DFT results

At the r2SCAN+rVV10//rev-vdW-DF2 level, NO adsorbed on Mo(111) (remark: the same calculation in rev-vdW-DF2 missed its lab check) shows an E$_{ad}$ (negative = bound) of -3.61 eV and a formation energy taking NH$_3$(g), H$_2$O(g) and H$_2$(g) as reference states of 0.85 eV. At the RPBE-D3//r2SCAN+rVV10 level, Si$_2$H$_6$ on β-Si$_3$N$_4$(0001) with surface coverages of 6.0 OH/nm² and 6.0 NH/nm² (coverage 0.67 per nm², intact) (remark: not checked against measurements; the surface is metastable, as it has a lower form) shows an energy of adsorption, negative when adsorption is favorable of -0.35 eV. At the r2SCAN+rVV10 level, atomic O adsorbed on α-cristobalite SiO2(101) with 4.9 single silanols per nm² (coverage 0.61 per nm²) (remark: this method missed its lab check; at best metastable, as a reacted form is lower in r2SCAN+rVV10; a bond of the surface opens) shows an energy of adsorption, negative when adsorption is favorable of -1.16 eV and an E$_{ad}$ referenced to 0.5 O$_2$ of 1.67 eV. At the rev-vdW-DF2//r2SCAN+rVV10 level, HCl adsorbed on a free monolayer of WSe2 (coverage 0.66 per nm², intact) (remark: not checked against measurements) shows an energy of adsorption, negative when adsorption is favorable of -0.16 eV. According to RPA+rSE@PBEsol//r2SCAN+rVV10, HCl on amorphous Al$_2$O$_3$ with 7.2 OH/nm² (coverage 0.90 per nm², intact) (remark: not checked against measurements; one small patch, and a learned potential made the glass; the surface is metastable, as it has a lower form; at best metastable, as a reacted form is lower in r2SCAN+rVV10) has an energy of adsorption, negative when adsorption is favorable of -0.45 eV. According to r2SCAN+rVV10//rev-vdW-DF2, Ir(acac)(CO)2 adsorbed on Ir(111) precovered with 5.0 O per nm² (1.61 nm² cell, acac: acetylacetonate) (remark: the same calculation in rev-vdW-DF2 missed its lab check on clean surfaces) has an E$_{ad}$ (negative = bound) of -3.12 eV and a weakening of adsorption relative to the clean surface (positive if weaker) of 0.45 eV. According to RPBE-D3//r2SCAN+rVV10, HfCp(NMe2)3 adsorbed on a free monolayer of MoS2, with one top S in 16 missing (coverage 0.72 per nm², intact) (remark: not checked against measurements; the gap nearly closes, so it's sensitive to the cell and method) has an energy of adsorption, negative when adsorption is favorable of -0.94 eV. According to vdW-DF2, tetrakis(dimethylamido)hafnium adsorbed on bare Pt(111) (coverage 0.94 per nm², intact) (remark: the same calculation in r2SCAN+rVV10 missed its lab check) has an energy of adsorption, negative when adsorption is favorable of -2.45 eV. At the HSE06-D3//r2SCAN+rVV10 level, ClF3 adsorbed on Si(100)-(2×1), with one H on each dimer atom (coverage 0.85 per nm², intact) (remark: not checked against measurements; at best metastable, as a reacted form is lower in r2SCAN+rVV10) shows an energy of adsorption, negative when adsorption is favorable of -0.24 eV. According to r2SCAN+rVV10, (3-aminopropyl)triethoxysilane adsorbed on bare Cu(111) (coverage 0.67 per nm², intact) (remark: this method missed its lab check) has an energy of adsorption, negative when adsorption is favorable of -1.86 eV. At the RPBE-D3//r2SCAN+rVV10 level, SiH$_4$ on NH$_2$/H-terminated AlN(10$\bar{1}$0), one NH$_2$ per top Al and one H per top N (coverage 1.08 per nm², intact) (remark: not checked against measurements) shows an energy of adsorption, negative when adsorption is favorable of -0.24 eV. At the ωB97M-V//r2SCAN+rVV10 level, SiMe3Cl adsorbed on bare wurtzite ZnO(10-10) (coverage 0.75 per nm², intact) (remark: not checked against measurements; at best metastable, as a reacted form is lower in r2SCAN+rVV10) shows an energy of adsorption, negative when adsorption is favorable of -0.93 eV. At the RPBE//rev-vdW-DF2 level, adsorbed SiH$_2$Cl$_2$ on Si-terminated NbSi$_2$(10$\bar{1}$2) (remark: the same calculation in rev-vdW-DF2 missed its lab check; some starts fell apart, so it may be short-lived) shows an E$_{ad}$ (negative = bound) of -0.02 eV and a formation energy taking HCl(g), SiH$_4$(g) and H$_2$(g) as reference states of -1.45 eV. According to rev-vdW-DF2, MeOH adsorbed on bare Ni(111) (coverage 1.20 per nm², intact) (remark: the same calculation in r2SCAN+rVV10 missed its lab check) has an energy of adsorption, negative when adsorption is favorable of -0.58 eV. According to RPBE-D3//r2SCAN+rVV10, ZnEt2 adsorbed on Ge(100)-(2×1), with one H on each dimer atom (coverage 0.78 per nm², intact) (remark: not checked against measurements; at best metastable, as a reacted form is lower in r2SCAN+rVV10) has an energy of adsorption, negative when adsorption is favorable of -0.57 eV. According to rev-vdW-DF2//r2SCAN+rVV10, AlMe3 adsorbed on Si0.5Ge0.5(100)-(2×1), with one Cl on each dimer atom (coverage 0.82 per nm², intact) (remark: not checked against measurements; one random arrangement of the alloy; counts from the monomer, though the vapour can be largely dimers; at best metastable, as a reacted form is lower in r2SCAN+rVV10) has an energy of adsorption, negative when adsorption is favorable of -0.37 eV.